According to DFT (r2SCAN), LaGeBO5 in P31 has a maximum phonon frequency of 1111 cm⁻¹, a maximum longitudinal phonon frequency at the Gamma point of 1104 cm⁻¹, a mean vibrational frequency of 464 cm⁻¹, a Debye temperature from the mean phonon frequency of 890 K, a largest gap in the vibrational density of states (VDOS) of 21 cm⁻¹ and an energy of zero-point lattice vibrations of 86.2 meV atom⁻¹.

According to DFT (r2SCAN), monoclinic Ag1 O8 Ru1 S2 in C2/m has a maximum phonon frequency of 1280 cm⁻¹, a mean vibrational frequency of 477 cm⁻¹, a Debye temperature from the mean phonon frequency of 915 K, a largest gap in the vibrational density of states (VDOS) of 122 cm⁻¹, an energy of zero-point lattice vibrations of 88.7 meV atom⁻¹ and a heat capacity per unit mass at constant volume and 298 K of 0.493 J/g·K.

According to DFT (r2SCAN), orthorhombic zinc chromium oxide ZnCrO4 in Cmcm has a maximum phonon frequency of 1025 cm⁻¹, a maximum longitudinal phonon frequency at the Gamma point of 1025 cm⁻¹, a mean vibrational frequency of 403 cm⁻¹, a Debye temperature from the mean phonon frequency of 772 K, a largest gap in the vibrational density of states (VDOS) of 295 cm⁻¹ and an energy of zero-point lattice vibrations of 74.9 meV atom⁻¹.

According to r2SCAN+U+rVV10, hexagonal rubidium molybdenum chloride Rb3Mo2Cl9 in P63/mmc has a maximum phonon frequency of 352 cm⁻¹, a mean vibrational frequency of 149 cm⁻¹, a Debye temperature from the mean phonon frequency of 285 K, a largest gap in the vibrational density of states (VDOS) of 33 cm⁻¹, an energy of zero-point lattice vibrations of 27.6 meV atom⁻¹ and a heat capacity per unit mass at constant volume and 298 K of 0.429 J/g·K.